{"formula": "clean ruthenium (0001) surface", "case": "HfI4 adsorbed on a full inhibitor layer of acetic acid (bound by AcOH → C2H3O2* + ½ H2; 7.6 per nm²), 1.57 nm² periodic slab, gas held at 10 Pa", "xc": "transition-state theory on rev-vdW-DF2//r2SCAN+rVV10", "remark": "not checked against measurements; with estimated vibrations", "base-10 logarithm of the equilibrium fractional coverage of the intact adsorbate at 250 °C, without reactions": -10.9}